Calculated properties

## Cl-covered α-cristobalite SiO2(101) (Cl coverage 4.9 nm⁻²), reaction Ru(tmm)(CO)3 → Ru(tmm)(CO)2* + CO (Ru(tmm)(CO)3 = tricarbonyl(trimethylenemethane)ruthenium), 1.63 nm² surface unit cell, gas-phase pressure of 10 Pa
transition-state theory on ωB97M-V//r2SCAN+rVV10 results
remark: r2SCAN+rVV10 missed its lab check on sticking probabilities
Arrhenius activation energy Ea with the adsorbed state as initial state, T = 250 °C: 1.64 eV
lg(k/s⁻¹) for the reaction starting from the adsorbed state, 250 °C: -1.6
log10(k_rev/s⁻¹) at 250 °C: 9.7
log10 of the reaction probability per surface collision at 250 °C: -14.7

## bare Mo(110), reaction iPrOH → OiPr* + H* (by O-H scission; iPrOH = isopropanol), 1.12 nm² cell, gas at 10 Pa
transition-state theory on rev-vdW-DF2//r2SCAN+rVV10 results
remark: this method missed its lab check on sticking probabilities
Arrhenius activation energy Ea with the adsorbed state as initial state, T = 250 °C: 0.12 eV
lg(k/s⁻¹) for the reaction starting from the adsorbed state, 250 °C: 11.8
log10(k_rev/s⁻¹) at 250 °C: -3.6
log10 of the reaction probability per surface collision at 250 °C: 0.0